Computed values

| Compound | System | Functional | Remark | Result |
|---|---|---|---|---|
| interstitial F atom beneath the C54-TiSi$_{2}$(111) surface with Si termination | axes a < b < c, the most weakly bound atom of an adsorbed layer of 10.3 F atoms/nm² (7 per cell), with the others left on the surface, most stable site 2.15 to 4.3 Å deep | rev-vdW-DF2 | the clean surface is partly reconstructed; the layer reconstructs the surface, and other reconstructions may be lower; metastable, as a structure with a displaced host atom lies lower | vertical position of F above the clean surface's outermost atoms -3.37 angstrom; r(F–nearest Si) 1.85 angstrom; r(F–nearest Ti) 2.06 angstrom; r(F···F) to the closest other F in the layer 5.16 angstrom; F Bader charge -0.93 e |
| F in place of one Si atom 0.6 Å below the Si-terminated hexagonal MoSi2(10-11) surface | F relaxes off the site | rev-vdW-DF2 | metastable, as a structure with a displaced host atom lies over 1 eV lower | vertical position of F above the clean surface's outermost atoms -0.08 angstrom; distance of F from the ideal lattice position 1.47 angstrom; r(F–nearest Mo) 2.11 angstrom; F Bader charge -0.70 e; maximum host-atom displacement 0.20 angstrom |